Computed values

Q: What does GFN1-xTB (tight binding) give for ordered Sn0.5Ge0.5Si2N4 (space group Pm, monoclinic) ((001) in-plane biaxial strain of -3%) (remark: doubtful)?
A: The average electron effective mass is 1.63 m_e.

Q: What does DFT (PBE) give for La3Si2N3O4 (space group Immm)?
A: The average electron effective mass is 0.49 m_e.

Task: estimate the GLLB-SC result for ferroelectric LN (space group R3c, rhombohedral) ([1-100] axis strained uniaxially by +1%) (remark: doubtful).
Answer: average electron effective mass 1.56 m_e

Task: estimate the DFT (PBE) result for a nanosheet of W3S5Te (remark: doubtful).
Answer: average electron effective mass 0.63 m_e

Task: estimate the DFT (PBE) result for SnSi5C6 (space group P3m1, trigonal) ([11-20] axis strained uniaxially by +1.5%).
Answer: average electron effective mass 0.39 m_e

As measured, TiO2 (anatase, I41/amd) has an electron mass of 1 m_e (smallest effective mass, slightly oxygen-deficient).
Task: estimate the GLLB-SC result for TiO2 (titania) (space group Fd-3m, cubic).
Answer: average electron effective mass 1.18 m_e

Q: What does DFT (PBEsol) give for YAl3N4 (space group C2/m, monoclinic) (same cell size and shape as YSc3N4)?
A: The average electron effective mass is 0.57 m_e.

Q: What does DFT-LDA give for Sn2S3Se (space group Imm2) (+1.2% uniaxial strain along [100])?
A: The average electron effective mass is 0.39 m_e.

When InGaZnO4 (amorphous) is measured, the electron mass is 0.34 m_e.
Task: estimate the DFT (PBEsol) result for InGaZnO4 (indium gallium zinc oxide) (space group R3m, rhombohedral).
Answer: average electron effective mass 0.17 m_e

Q: What does DFT-LDA give for RbNaPb2Cl6 (space group P4/mmm)?
A: The average electron effective mass is 0.60 m_e.

Q: What does DFT-LDA give for Mg2CdHg2Te5 (space group I-4m2)?
A: The average electron effective mass is 0.06 m_e.

Task: estimate the DFT (PBEsol) result for CsLuHf2O6 (space group Pmm2).
Answer: average electron effective mass 0.45 m_e

Task: estimate the DFT (PBE) result for SnCSi2O8 (space group C2, monoclinic) (external pressure of 4 GPa).
Answer: average electron effective mass 0.61 m_e

Task: estimate the DFT-LDA result for Ga2Al3As5 (space group R3m).
Answer: average electron effective mass 0.05 m_e

Task: estimate the DFT (PBEsol) result for GaAl6N7 (space group R3m) (+1.5% biaxial strain in the (0001) plane).
Answer: average electron effective mass 0.38 m_e

Q: What does DFT (PBE) give for Sc2AsPO8 (space group I-4m2, tetragonal) ([100] axis strained uniaxially by +1%) (remark: doubtful)?
A: The average electron effective mass is 0.90 m_e.

Task: estimate the PBE+D3(BJ) result for ordered W0.5Mo0.5S2 (space group Cm, monoclinic) ((100) in-plane biaxial strain of -1.2%) (remark: doubtful).
Answer: average electron effective mass 0.53 m_e

Q: What does r2SCAN meta-GGA give for KSrZrNbO6 (space group F-43m, cubic)?
A: The average electron effective mass is 0.51 m_e.

Q: What does PBEsol+D3(BJ) give for ordered Mg0.4Hg0.6S0.2Te0.8 (space group Cm, monoclinic) (remark: doubtful: the gap is so narrow that the bands may be inverted)?
A: The average electron effective mass is 0.04 m_e.

Task: estimate the PBE+U result for BaSrPb2O6 (space group Imm2).
Answer: average electron effective mass 0.45 m_e

Task: estimate the DFT (PBEsol) result for In2AlGaS6 (space group P1).
Answer: average electron effective mass 0.24 m_e

Q: What does optB86b-vdW give for ordered PbS0.5Se0.25Te0.25 (space group Pm, monoclinic)?
A: The average electron effective mass is 0.44 m_e.

Q: What does LAK give for a nanosheet of NbOBrI (+0.75% in-plane biaxial strain)?
A: The average electron effective mass is 0.61 m_e.

In experiments on PbTe (Fm-3m), the electron mass is 0.22 m_e (mean value).
Task: estimate the optB86b-vdW result for PbTe (lead(II) telluride) (space group P6_3/mmc, hexagonal) (remark: doubtful).
Answer: average electron effective mass 0.17 m_e

Q: What does DFT (PBE) give for ordered Na0.5Li0.5H (space group P4/mmm, tetragonal) (biaxially strained by +2% in the (001) plane, cell otherwise fixed)?
A: The average electron effective mass is 0.47 m_e.

Task: estimate the DFT (PBE) result for Pb2SnHfO6 (space group R3m, rhombohedral).
Answer: average electron effective mass 0.35 m_e

Task: estimate the DFT (PBEsol) result for ordered Y3Sc0.5Ga0.5N4 (space group R-3m, rhombohedral) (remark: doubtful: the gap is so narrow that the bands may be inverted).
Answer: average electron effective mass 0.22 m_e

Q: What does r2SCAN meta-GGA give for Ba3Ti2O7 (space group Fmm2, orthorhombic)?
A: The average electron effective mass is 1.02 m_e.

Q: What does DFT (PBE) give for Mg3HgSTe3 (space group Pmm2) (+1% uniaxial strain along [100], other dimensions held)?
A: The average electron effective mass is 0.16 m_e.

Q: What does DFT (PBE) give for Ga2GeSiO7 (space group Cm, monoclinic)?
A: The average electron effective mass is 0.32 m_e.

Q: What does DFT (PBE) give for ordered Ge0.5Si0.5O2 (space group C222_1, orthorhombic) ([001] axis strained uniaxially by +1%)?
A: The average electron effective mass is 0.53 m_e.

Task: estimate the revTPSS result for Li2TiTeO6 (space group R3) (on the lattice of Li2ZrTeO6).
Answer: average electron effective mass 0.91 m_e